H3PO4-assisted hydrolysis of the Si–N bond in the silicon nitride cluster model Si(NH2)3-NH2 in aqueous solution, 3 extra explicit H2O, [etchant] = 1 M, associative pathway by ωB97M-V/SMD//B3LYP-D4 (remark: this method missed its lab check; ωB97M-V's Si-N barriers are far below those from measured etch rates) => gas-phase electronic component of the free-energy barrier at 25 °C 157.2 kJ/mol, continuum solvation component of the Gibbs free energy barrier at 25 °C -130.3 kJ/mol, contribution of the zero-point energy change to the free energy of activation at 25 °C 3.6 kJ/mol, thermal enthalpy contribution to ΔG‡ at 25 °C -4.1 kJ/mol, -TΔS term in the Gibbs free energy barrier at 25 °C 12.1 kJ/mol
buckled-dimer p(2×2) phase of the clean Si0.5Ge0.5 (100) face, Ge2H6 adsorbed, slab cell with a surface area of 1.22 nm² by transition-state theory on HSE06-D3(BJ)//r2SCAN+rVV10 (remark: not checked against measurements; one random arrangement of the alloy) => Arrhenius E_des for intact molecular desorption at 250 °C 0.81 eV, log10 k_des (k_des in s⁻¹) for desorption of the intact molecule at 150 °C 6.4, log10 k_des (k_des in s⁻¹) for desorption of the intact molecule at 250 °C 8.3, log10 k_des (k_des in s⁻¹) for desorption of the intact molecule at 350 °C 9.5, log10 k_des (k_des in s⁻¹) for desorption of the intact molecule at 450 °C 10.4
a-InZnO (In:Zn = 1:2), In atom (bonded to 5 O; 3.23 Å from the defect) at interstitial H (charge +1; as a hydroxyl; nearest metals Zn at 2.4 Å, Zn at 2.6 Å, Zn at 2.6 Å, In at 2.7 Å and Zn at 2.8 Å) by LAK on r2SCAN geometries (remark: such values missed their lab check, which had only other elements; a learned potential made the glass) => indium-115 quadrupolar coupling C_Q -186 MHz
2H-AlN, O at the N position (O_N), charge 0, spin 1/2, about Cs symmetry, nucleus: Al with 4 N at 1.87 to 1.91 Å, 3.11 Å from the atom with the most spin, mean of 2 alike by PBEsol on HSE06 geometries (remark: this charge is never the stable one; the isotropic part lacks core polarization) => isotropic hyperfine parameter a for ²⁷Al 34.0 MHz, ²⁷Al anisotropic hyperfine constant b (A∥ = a + 2b) 1.03 MHz
gas-phase reaction CrO2(OH)⁻ → CrO2 + OH⁻ by ωB97M-V//ωB97X-D3(BJ) (remark: not checked against measurements; the double hybrid and the other functionals disagree) => 0 K dissociation energy 4.93 eV
isolated system of one neutral helium atom and one neutral oxygen atom, energy: CM frame, scattering: classical, potential: repulsive part, state: lowest found by scalar-relativistic PBE0 (remark: not checked against measurements) => σm at 100 eV 0.545 Å², σm at 300 eV 0.258 Å², σm at 1000 eV 0.0831 Å², σm at 3000 eV 0.0214 Å²
rutile-phase TiO2 containing 2 Al in place of Ti and 1 vacant O site per 16 formula units, lowest-energy arrangement considered, +2% biaxial epitaxial strain, (110) film, space group Cm, No. 8, ideal rutile axes ordered a ≤ b by PBEsol (remark: the same calculation in r2SCAN+rVV10 missed its lab check; the rutile cell can't hold a distortion that may lower it; for one orientation of the dopants; the cell is polar, so this may be a frozen ferroelectric's response; r2SCAN+rVV10 missed a lab check of how strain shifts anatase's soft mode; undoped rutile TiO2 comes out much too soft) => soft phonon frequency for polarization along a 37 cm^-1, b-axis soft-mode frequency 37 cm^-1, soft-mode frequency ωs in the c direction 90 cm^-1, a-axis soft-mode contribution normalized to the a-axis ionic dielectric constant 0.79, soft-mode fraction of the ionic dielectric constant along b 0.79, soft-mode fraction of the ionic dielectric tensor component ε_ion,cc 0.58
substrate-free HfO2 film 6 cation layers thick, cut parallel to the (010) plane of the antipolar Pbca crystal, indexed with a = 10.0 Å, b = 5.2 Å, c = 5.0 Å, clean slab biaxially strained by -3% by r2SCAN+rVV10 (remark: this method missed its lab check) => interlayer relaxation between cation layers 1 and 2 relative to the bulk (numbered from the surface, averaged over both faces) 1.5 %, interlayer relaxation between cation layers 2 and 3 relative to the bulk (numbered from the surface, averaged over both faces) 0.4 %, interlayer relaxation between cation layers 3 and 4 relative to the bulk (numbered from the surface, averaged over both faces) -0.3 %
HfZrO4 (Pc), Al on Hf's site, polar orthorhombic phase, Hf and Zr in alternate (001) planes, charge +1, spin 1, about C1 symmetry, nucleus: Al with 5 O at 1.84 to 1.94 Å, part of the defect, 1.94 Å from the atom with the most spin by HSE06 (remark: a lower, rearranged state exists) => ²⁷Al nuclear quadrupole coupling constant (NQCC) 4.60 MHz, electric field gradient asymmetry parameter 0.61, integrated spin magnetization in the atom's Voronoi volume -0.009 electrons, s-projected spin magnetization within the atom's PAW sphere -0.004 electrons, p-orbital spin population in the atom's PAW sphere -0.006 electrons, d-projected spin magnetization within the atom's PAW sphere -0.001 electrons
Mo(CO)2(ads) on Mo3Si(110) with Si termination by RPBE//rev-vdW-DF2 (remark: the same calculation in rev-vdW-DF2 missed its lab check) => formation energy relative to Mo(s), CH4(g), H2O(g) and H2(g) 3.64 eV
second transition state in the aqueous cleavage of the Si-O bond of Si(OH)3-OSn(OH)3 (a cluster model of a silicate of Sn) by F⁻, 3 further explicit waters, etchant at 1 mol/L, associative path; at this point: 2 H transfers by ωB97M-V/SMD//B3LYP-D4 => Wiberg bond order between the central Si and the leaving O 0.57, IAO net charge q(Si) of the central atom 1.90 e, IAO charge on the leaving O -0.97 e
unsupported (010) thin film of brookite-phase TiO2 with 8 cation layers, indices based on a 9.2 × 5.4 × 5.1 Å unit cell, bare surfaces by PBEsol on r2SCAN+rVV10 geometries (remark: not checked against measurements; these methods wrongly put other TiO2 phases below rutile) => ΔE vs. bulk rutile (P42/mnm) 132.0 meV per cation, bulk energy of the corresponding polymorph with respect to rutile (P42/mnm) -41.9 meV per cation
amorphous Ga2O3 (a-Ga2O3), Ga atom (bonded to 5 O at 1.83 to 2.02 Å), non-defective cell, melt-quench realization 2 by LAK on r2SCAN geometries (remark: such values missed their lab check; a learned potential made the glass) => gallium-71 quadrupolar coupling C_Q -16.7 MHz
bcc W/B20 CoSi interface with W(110) ∥ CoSi(001) as the contact planes, bottom-to-top order, 8:3 surface-cell match, maximum strain 1.9%, 10° twist between close-packed rows of successive crystals by r2SCAN (remark: an idealized interface) => interface plane spacing, W (lower) / CoSi (upper) 2.38 Å, shortest cross-interface W-Si distance, bottom W to top CoSi 2.41 Å, shortest cross-interface W-Co distance, bottom W to top CoSi 2.38 Å
H + AlF3 → HF + AlF2 (abstraction, gas phase) by transition-state theory with Eckart tunneling on PW6B95-D3(BJ)//ωB97X-D3(BJ) => common logarithm of the high-pressure limiting rate coefficient in cm³ molecule⁻¹ s⁻¹ at 100 °C -20.6, common logarithm of the high-pressure limiting rate coefficient in cm³ molecule⁻¹ s⁻¹ at 200 °C -18.4, common logarithm of the high-pressure limiting rate coefficient in cm³ molecule⁻¹ s⁻¹ at 300 °C -16.9, common logarithm of the high-pressure limiting rate coefficient in cm³ molecule⁻¹ s⁻¹ at 400 °C -15.9
NiSi (Pnma), diffusion of interstitial In, short axis b, intermediate axis a, long axis c by r2SCAN => net Bader charge of the In atom in the transition state 0.66 e, μ(In) at the transition state 0.0 μ_B, transition-state relaxation volume 27.3 Å^3, nearest indium-nickel distance at the transition state 2.41 Å, nearest indium-silicon distance at the transition state 2.53 Å